DFT results

BiCl4Cu [C2/m, monoclinic] by r2SCAN+D3(BJ)-ATM -> volume per atom 25.5 Å^3/atom
AsB4N3 [P-43m, cubic] by MACE-MPA-0 (machine-learned potential) -> volume per atom 7.9 Å^3/atom
O6SnSrTi2 [Amm2, orthorhombic] by MACE-MPA-0 (machine-learned potential) -> volume per atom 12.8 Å^3/atom
ordered MnP0.5As0.5 [Pmc2_1, orthorhombic], +1.5% biaxial strain in the (001) plane by DFT (PBE) -> volume per atom 13.4 Å^3/atom
ordered HfS1.75Se0.25 [P3m1, trigonal], -1.5% biaxial strain in the (0001) plane by r2SCAN+rVV10 -> volume per atom 22.1 Å^3/atom
CsBa2PBr2 [P-6m2] by PBEsol+D3(BJ) -> volume per atom 36.8 Å^3/atom
Ge3Si [P-4m2] by DFT (PBEsol) -> volume per atom 22.0 Å^3/atom
ordered Hf0.75Zr0.25N [P-1, triclinic], C2/m order with 42% unlike pairs by PET-OMAD-S (machine-learned potential) -> volume per atom 11.5 Å^3/atom